PBEsol run on Ta2CoNiB2 (space group Pmc21) finished: ρ = 12.98 g cm⁻³, formation energy ΔE_cp relative to the most competing phases = 4 meV atom⁻¹, N(E_F) = 0.55 per eV per atom
r2SCAN run on W₄VTa₄Ti (space group No. 166) finished: ρ = 15.69 g cm⁻³, formation energy ΔE_cp relative to the most competing phases = 75 meV atom⁻¹, cohesive energy E_c = 7.34 eV per atom, N(E_F) = 0.93 per eV per atom